AgBiTe2 in R-3m, phosphorus-for-tellurium substitution, 1 in 14 / N12 / substitution energy 0.8 eV